Calculated properties

- reactant complex of the gas-phase protolysis Sc(Me-amd)3 + N2H4 → Sc(Me-amd)2(NH2NH) + HMe-amd, singlet; HMe-amd: N,N'-dimethylacetamidine, Me-amd: N,N'-dimethylacetamidinate: ωB97X-D3(BJ) H-N bond distance (bond that forms during the reaction) 2.12 Å, Mayer bond order (MBO) of the H–N bond created during the reaction 0.00
- entrance-channel complex of gas-phase protonolysis, Al(N(CH3)2)3 + N2H4 → Al(N(CH3)2)2(NH2NH) + HN(CH3)2, S = 0: ωB97X-D3(BJ) H-N bond distance (bond that forms during the reaction) 2.21 Å, Mayer bond order (MBO) of the H–N bond created during the reaction 0.03
- gas-phase protolysis Ni(acac)2 + HN(CH3)2 → Ni(N(CH3)2)(acac) + Hacac, Hacac: acetylacetone (enol), acac: acetylacetonate: ωB97X-D3(BJ) reacting H-N bond distance in reactant 2 1.01 Å, BO_Mayer(H–N) of the reacting bond in reactant 2 0.98